Computed values

Ir₂Rh₂Y₃Zr (P4mm), (2,2) superlattice / PET-OMAD-S (machine-learned potential) / GH: 38.24 GPa / VRH-averaged elastic modulus E: 104.6 GPa / highest Γ-point phonon frequency of the simulation cell: 222.3 cm-1 / Hill-averaged Poisson ratio: 0.367 / polycrystalline P-wave velocity: 4.179 km/s / aggregate shear-wave velocity VS: 1.915 km/s
tiemannite (mercuric selenide) / r²SCANh / calculated VBM–CBM gap: 0.00 eV [measured: band gap 0.0 eV (zero-gap material)]
BCSc₄ (Imma), (1,1) superlattice / PET-MAD-S 1.6 (machine-learned potential) / Debye temperature from elastic constants: 449.7 K
ordered Pt₂AgIn₀.₅Ga₀.₅ (P4/mmm), (1,1) superlattice / r²SCAN / D(E) averaged from about 0.4 eV below to about 0.4 eV above EF: 0.255 states/eV per atom